{"formula": "MnAu5Al", "sg": "P4/mmm", "case": "Re substituting for Mn, 1 in 4", "xc": "r²SCAN", "lattice constant a [Å]": 4.191, "lattice constant c [Å]": 7.027, "mean distance from the doped site to its 12 nearest neighbours [Å]": 2.904, "change in volume per atom [%]": -0.101}
{"formula": "Ba₅Ag₂Sn", "sg": "Fmmm", "case": "neutral Ba vacancy (site 1 of 3), 32-atom cell", "xc": "HISS", "density of states within about 0.4 eV of the Fermi level [states/eV per atom]": 0.724}
{"formula": "Mg₂Si", "sg": "Fm3̄m", "case": "substitutional Se on the Si site, 1 in 16", "xc": "PBEsol+D3(BJ)", "remark": "doubtful: it includes the strain energy of another functional's geometry", "substitution energy [eV]": -1.15}
{"formula": "Nb2Ru3Al", "sg": "P4/mmm", "xc": "r2SCAN+D3(BJ)+SOC", "volume [Å³ per atom]": 14.8}
{"formula": "MgCdSeTe", "sg": "Cc", "case": "(0 1 0) slab, 13.2 Å film", "xc": "TM", "ionization potential [eV]": 5.80}
{"formula": "Sc₂Te₃", "sg": "P2₁/m", "case": "(0 1 0) slab, 10.1 Å film", "xc": "HSE12s", "ionization potential [eV]": 5.71}
{"formula": "Al₄Zr₂C₅", "sg": "C2/m", "case": "substitutional Cu on the Al site (site 2 of 2), 1 in 12", "xc": "mBEEF", "density of states within about 0.4 eV of the Fermi level [states/eV per atom]": 0.252}
{"formula": "NaAuSe₂", "sg": "P2₁/c", "xc": "rMS-RPBEl", "remark": "doubtful: it includes the strain energy of another functional's geometry", "formation energy [eV per atom]": -0.50}